Simulation summary

crystal, space group, system, functional, remark, result, experiment
HfSiO4, No. 47, -, PBEsol, -, calculated density 7.244 g/cm^3; mean NN distance 1.890 angstrom; unit-cell edge length a 2.956 angstrom; unit-cell edge length b 6.412 angstrom; c-axis length 6.545 angstrom; average nearest-neighbor distance at the 6-coordinate Hf site 2.015 angstrom, "HfSiO4 (hafnon, zircon type, I41/amd): density = 7 g/cm³"
In8N7Sb, No. 115, -, r²SCAN+SOC, -, heat of formation 0.07 eV per atom, -
LiLa2FeO6, R-3, -1% biaxial strain in the (11-20) plane, HSEsol, not the ground state; doubtful, average electron effective mass 1.49 m_0, -
Ru6Al5Ga3, No. 6, -, SevenNet-l3i5 (machine-learned potential), -, heat of formation -0.47 eV per atom, -
FeCoSi, P3m1, -, PBEsol, -, net magnetization 0.94 μB per atom, -
Cu2In3Bi, No. 42, -, r²SCAN, without LO-TO splitting, ω_max(Γ) 140 1/cm, -
PtTiGeSi, No. 99, -, PET-OMat-S (machine-learned potential), without LO-TO splitting, ω_max(Γ) 309 1/cm, -
SO3, P-421c, at 3 GPa, rev-vdW-DF2, -, average electron effective mass 0.75 m_0, -